Q: What does r²SCAN with HSE06 band edges give for C at the Sr position (C_Sr) in cubic O3SrTi (Pm-3m) (dopant-favourable growth limit, (Δμ_C, Δμ_Sr) = (0, -4.75) eV with respect to the elements) (remark: not checked against measurements)?
A: The ΔEf(q = +2) with the Fermi energy at the VBM is -2.37 eV, the ΔEf(q = 0) with the Fermi energy at the VBM is 4.05 eV and the defect formation energy with EF halfway between the VBM and CBM is 0.96 eV.

Q: What does scalar-relativistic ωB97M-V give for a free pair of neutral neon and strontium atoms (most stable electronic state found within the spin-unrestricted approach) (remark: unlike r2SCAN's)?
A: The net number of unpaired electrons at 0.3 Å is 2, the net number of unpaired electrons at 0.35 Å is 2, the net number of unpaired electrons at 0.4 Å is 2, the net number of unpaired electrons at 0.45 Å is 2, the net number of unpaired electrons at 0.5 Å is 2 and the net number of unpaired electrons at 0.6 Å is 2.

Task: estimate the ωB97X-D3(BJ) result for gaseous RhH3⁺ (doublet, rearranged, cation of: rhodium trihydride).
Answer: shortest Rh–H distance 1.497 angstrom

Q: What does HISS give for a F interstitial defect (F_i) in monoclinic HfO2 (P21/c) (N↑ − N↓ equivalent to 1 μB at q = 0 and 0 μB at q = -1, higher-lying local minimum at q = -1)?
A: The configuration-coordinate difference ΔQ between the q = 0 and q = -1 equilibrium geometries is 4.22 amu^½ Å and the maximum atomic displacement between charge states 0 and -1 is 0.31 angstrom.

Q: What does B2GP-PLYP-D3(BJ)//ωB97X-D3(BJ) give for the gas-phase dissociative electron attachment e⁻ + AlCl2(NMe3) → AlCl(NMe3) + Cl⁻ (remark: not checked against measurements)?
A: The reaction threshold energy from thermochemistry at 0 K is 0.28 eV.

Task: estimate the r²SCAN ΔSCF on r²SCAN+rVV10 geometries result for a surface Zn atom (bonded to 3 O, and to Cl of the adsorbate; 1.7 Å below the adsorbate-free surface's top heavy atom) beside intact adsorbed HfCl4 on bare a-InGaZnO4 surface (adsorption density 0.86 nm⁻²) (remark: its lab check passed, but had no case like this; one small patch, and a learned potential made the glass; its calibration, in a metal, may not carry over).
Answer: Zn 2p3/2 binding energy (referenced to the vacuum level of the adsorbate-free surface, calibrated to one measured line) 1027.75 eV

Q: What does r2SCAN meta-GGA give for Pd substituting for Ru at the (10-12) coherent twin boundary in Ru (P63/mmc)?
A: The Pd Bader charge, tighter site in the fault plane is -0.31 e, the Pd nearest-neighbor distance, tighter site in the fault plane is 2.564 angstrom, the QTAIM charge of Pd at a site remote from the fault is -0.28 e, the Pd nearest-neighbour distance far from the fault plane is 2.671 angstrom and the relaxation volume Ω_rel in the bulk-like region distant from the fault is 1.1 Å³.

Task: estimate the HSE06 hybrid DFT result for a Cr interstitial defect (Cr_i) in trigonal Te (P3121) (remark: a lower state may be missing; a further charge may be stable; a charge may not be stable; this method missed its lab check).
Answer: most positive thermodynamically stable charge state 2 e

Task: estimate the r²SCAN-D4//ωB97X-D3(BJ) result for gaseous GaMeCl (name: chloro(methyl)gallium) (remark: not checked against measurements).
Answer: IP_vert 8.18 eV, IP_ad 7.09 eV, vertical electron affinity (VEA) 1.26 eV, electron affinity E(optimized neutral) − E(optimized anion) 1.75 eV and anion VDE 2.11 eV

Q: What does HSE06 on r²SCAN geometries give for an O atom (bonded to 1 In, 1 Ga and 2 Zn at 1.89 to 2.16 Å) in amorphous In-Ga-Zn oxide (In:Ga:Zn = 1:1:2) (defect-free, quenched sample 5) (remark: such values missed their lab check; a learned potential made the glass)?
A: The ¹⁷O quadrupole coupling C_Q (eQV_zz/h) is -2.54 MHz.

Task: estimate the scalar-relativistic ωB97M-V result for an isolated pair of neutral Pd and Hf atoms (lowest electronic state found, head-on collision, by centre-of-mass energy) (remark: not checked against measurements; lacks spin-orbit coupling, which matters here).
Answer: internuclear separation at closest approach for E = 1 eV 1.842 angstrom, internuclear separation at closest approach for E = 3 eV 1.759 angstrom, internuclear separation at closest approach for E = 10 eV 1.603 angstrom, internuclear separation at closest approach for E = 30 eV 1.409 angstrom and internuclear separation at closest approach for E = 100 eV 1.166 angstrom

Q: What does r²SCAN-D4//ωB97X-D3(BJ) give for gaseous YMe3 (name: trimethylyttrium) (remark: not checked against measurements)?
A: The IP_vert is 7.94 eV, the IP_ad is 7.53 eV, the vertical electron affinity (VEA) is 0.71 eV, the electron affinity E(optimized neutral) − E(optimized anion) is 0.82 eV and the anion VDE is 0.86 eV.

Q: What does r²SCAN ΔSCF on r²SCAN+rVV10 geometries give for a surface Al atom (bonded to F and 3 N; 1.6 Å below the surface's top heavy atom; one of 6 alike) of AlN(10-10), with one F on each top Al and one H on each top N (remark: its lab check passed, but had no case like this)?
A: The Al 2p3/2 core-level shift with respect to the substrate line is 0.28 eV, the initial-state component of the Al 2p3/2 binding energy shift with respect to the substrate line is -0.22 eV and the relaxation contribution to the Al 2p3/2 chemical shift with respect to the substrate peak is 0.50 eV.

Task: estimate the HSE06-D3(BJ)//r²SCAN+rVV10 result for bis(cyclopentadienyl)cobalt adsorbed on a full inhibitor layer of acetic acid (bound by AcOH + OH* → C2H3O2* + H2O; 3.4 per nm²) on a-SiO2 with an OH site density of 4.1 sites/nm² (surface cell area 1.45 nm²) (remark: not checked against measurements; one patch of a glass that a learned potential made; the slab has a lower form).
Answer: energy of molecular adsorption, with negative values meaning bound -0.64 eV

Task: estimate the ωB97M-V//r²SCAN+rVV10 result for the reaction H* + H* → H2(g) (recombinative desorption) at neighbouring atoms of two dimers in one row (Si-H and Si-H) on H-passivated Si(001)-(2×1) with one Ge atom immediately below the reaction site (2.36 nm² supercell) (remark: not checked against measurements).
Answer: ΔE to the non-interacting products (reaction energy) 2.73 eV, surface reaction energy excluding product desorption 2.67 eV and desorption energy of the volatile product 0.05 eV

Q: What does ωB97M-V//PBE0-D3(BJ) give for the gas-phase reaction vtms → CH3CHCH2 + Si(CH3)2 (vtms: vinyltrimethylsilane, SiC5H12) (remark: not checked against measurements)?
A: The ΔH_rxn at 298 K is 257.0 kJ mol⁻¹.

Q: What does ωB97X-D3(BJ) give for gaseous SiF2(NHtBu)⁻ (singlet, anion of: (tert-butylamido)difluorosilicon)?
A: The vibrational zero-point energy is 3.906 eV.

Task: estimate the r²SCAN + Boltzmann transport with a constant relaxation time result for ZrSn2 (Fddd) (r2SCAN structure, axes a < b < c) (remark: this method missed its lab check on Hall coefficients for a constant mean free path; the mean Hall coefficient's sign depends on the scattering that is assumed).
Answer: weak-field ordinary Hall coefficient at 295 K with the magnetic field along the a axis -1.09 ×10⁻¹⁰ m³/C, normal Hall coefficient at 295 K (low field along b, negative for n-type conduction) -1.62 ×10⁻¹⁰ m³/C, low-field ordinary RH (295 K, H ∥ c) -1.79 ×10⁻¹⁰ m³/C and ordinary ⟨RH⟩ (295 K, B → 0, orientation average) -1.50 ×10⁻¹⁰ m³/C

Q: What does r²SCAN+rVV10 on rev-vdW-DF2 geometries give for an ordered monolayer of the thiol C10H5F17S (R-SH → RS* + ½ H2, R = 1H,1H,2H,2H-perfluorodecyl) on bare Cu(100) (2.63 molecules per nm², 1 per cell) (remark: this kind of calculation missed its lab check; without the metal adatoms that real thiolates bind; such changes were mostly too negative)?
A: The work function shift ΔΦ on coating is -0.98 eV.

Task: estimate the r²SCAN-D4//ωB97X-D3(BJ) result for gaseous IrFCl3⁺ (singlet, cation of: trichlorofluoroiridium).
Answer: singlet–triplet electronic energy gap (ET − ES) 0.21 eV

Q: What does PBE0-D3(BJ)//ωB97X-D3(BJ) give for dissociative electron attachment to gas-phase ReBr3 yielding Br⁻ and ReBr2 (remark: not checked against measurements)?
A: The reaction threshold energy from thermochemistry at 0 K is -0.48 eV.

Task: estimate the rev-vdW-DF2//r²SCAN+rVV10 result for the reaction CH3(g) + H* → CH4(g) (abstraction by a radical) at a surface Si atom on H-terminated 4H-SiC(0001) (0.98 nm² supercell) (remark: r2SCAN+rVV10 missed its lab check on barriers).
Answer: ΔE‡ (from the adsorbed state) 0.04 eV, transition-state energy relative to the separated reactants -0.06 eV, ΔE‡_rev (adsorbed products) 0.93 eV and overall kinetic barrier for reaction and desorption (largest cumulative climb between any state and a later one) 0.10 eV

Task: estimate the B2GP-PLYP-D3(BJ)//ωB97X-D3(BJ) result for dissociative electron attachment to gas-phase GaH(PH3) yielding H⁻ and Ga(PH3) (remark: not checked against measurements).
Answer: reaction threshold energy from thermochemistry at 0 K 2.21 eV

Q: What does r²SCAN+rVV10 with HSE06 band edges give for an Ag interstitial defect (Ag_i) in 2H-S2W (P63/mmc) (remark: a lower state may be missing; less sure for a partly filled d or f shell; may be too deep; only probably shallow)?
A: The (+1/0) level relative to the valence band maximum is 1.49 eV and the (+1/0) level's depth below the conduction band minimum is 0.09 eV.